According to HSE06 on r2SCAN geometries, an O atom (bonded to 2 Ga and 1 Zn; 3.17 Å from the defect) at an O vacancy holding two H (charge +2; as one H on metal and a hydroxyl; the missing O was bonded to 1 In, 1 Ga and 1 Zn; nearest metals Ga at 1.8 Å, In at 2.1 Å, Zn at 2.6 Å, Ga at 3.1 Å and Zn at 3.8 Å) in low-density amorphous InGaZnO4 (4.75 g/cm³) (remark: such values missed their lab check; a learned potential made the glass) has a quadrupole coupling C_Q of ¹⁷O of 5.05 MHz.
According to r2SCAN, an O atom (bonded to 3 In and 1 Ga at 1.82 to 2.52 Å) in amorphous In-Ga-Zn-O (In:Ga:Zn = 5:1:6) (defect-free, quenched sample 1) (remark: such values missed their lab check; a learned potential made the glass) has a quadrupole coupling C_Q of ¹⁷O of -4.08 MHz and a field-gradient asymmetry η of 0.30.